Hg<sub>3</sub>Cd<sub>5</sub>Te<sub>8</sub> (Pm), +3% isotropic strain within the (010) plane by Stillinger-Weber (force field) -> energy relative to the unstrained structure 13.19 meV atom⁻¹, average in-plane stress (σ<sub>xx</sub> + σ<sub>yy</sub>)/2 (tensile > 0) 2.036 GPa
MoWO<sub>6</sub> (P4cc) by DFT (LDA) (remark: doubtful: it includes the strain energy of another functional's geometry) -> ΔE<sub>f</sub> -2.38 eV atom⁻¹
tin diselenide (SnSe<sub>2</sub>), isolated sheet by PET-OMAD-S (machine-learned potential) -> lowest zone-center optical phonon frequency (negative if imaginary) 109.4 cm^-1
AlBN2 (P3m1) by SevenNet-l3i5 (machine-learned potential) -> ΔE<sub>f</sub> -0.94 eV atom⁻¹
GaAl2P2As (Cm), +1% biaxial strain in the (001) plane by HSE06@PBE -> calculated lowest direct bandgap 2.191 eV
bromellite (beryllium oxide), +1.6% isotropic strain within the (10-10) plane by DFT-PBEsol -> calculated lowest direct bandgap 7.145 eV; vs expt.: unstrained BeO (P63mc): band gap = 10.5 eV
copper disulfide (CuS<sub>2</sub>) (P6<sub>3</sub>/mmc) by DFT (LDA) (remark: doubtful) -> electronic DOS in a window of about ±0.2 eV centered on the Fermi energy 0.478 states/eV per atom
TiZr<sub>3</sub>N<sub>2</sub> (Pm) by PET-MAD-S 1.6 (machine-learned potential) (remark: without LO-TO splitting) -> ω<sub>max</sub>(Γ) 532 cm^-1
Sn<sub>2</sub>Cu<sub>5</sub>Ag (Pm) by DFT (LDA) -> V/N 14.2 Å3/atom
Sn<sub>3</sub>Cd<sub>3</sub>Ba<sub>2</sub>Li<sub>2</sub> (Cm), -2.25% biaxial (100) strain at constant perpendicular cell length by DFT-PBEsol (remark: doubtful: the k-mesh, or the interpolation on it, may be too coarse) -> energy relative to the unstrained structure 7.110 meV atom⁻¹, average in-plane stress (σ<sub>xx</sub> + σ<sub>yy</sub>)/2 (tensile > 0) -1.837 GPa
HfSiN2O (P21), on the lattice of GeSiN2O by PBE+U -> hole effective mass (harmonic mean over directions) 1.477 m_0
Cu<sub>2</sub>Co<sub>8</sub>TaTi (R3m), -3% strain applied along the [0001] axis by DFT-PBE (remark: doubtful) -> net magnetic moment μ 0.49 μB/atom
Ge<sub>8</sub>SSe<sub>7</sub> (Cm) by RPBE -> CBM effective mass 0.23 m_0
RhRu<sub>3</sub> (P-6m2), -1.5% isotropic strain within the (0001) plane by DFT-PBE -> lattice parameter a 2.682 Å, lattice parameter c 8.708 Å, mass per unit volume 12.44 g cm⁻³, average nearest-neighbour interatomic distance 2.644 Å, minimum first-shell coordination distance d<sub>min</sub> of Rh 2.682 Å, longest center-to-vertex distance in the Rh coordination polyhedron 2.712 Å
Co<sub>2</sub>SrO<sub>3</sub> (Cmmm), ferromagnetic by PW91+U -> net magnetic moment μ 0.91 μB/atom
In3GaAs4 (Cm) by MACE-MPA-0 (machine-learned potential) -> V/N 28.3 Å3/atom